Calculated properties

Calculations on a surface W atom (bonded to 10 W, and to Cl of the adsorbate; level with the adsorbate-free surface's top heavy atom; one of 6 alike) beside intact adsorbed MoCl5 on clean W(110) (surface concentration Γ = 0.88 nm⁻²) with RPBE ΔSCF on r2SCAN+rVV10 geometries (remark: its lab check passed, but had no case like this; may be in another magnetic state; at best metastable, as a reacted form is lower) yield a W 4f7/2 binding energy (referenced to the Fermi level, calibrated to one measured line) of 31.23 eV and an E$_B$(W 4f7/2) − E$_B$(substrate W 4f7/2) of -0.16 eV.